Calculated properties

| Compound | Symmetry | Case | Method | Remark | Vacuum work function [eV] |
|---|---|---|---|---|---|
| FeCu4Al5 | P4/mmm | (101) surface plane, 11.5 Å slab | r²SCAN | doubtful | 4.45 |
| 1T-TiSe2 | P-3m1 | sheet, 5 layers | PBE+rVV10L | - | 5.36 |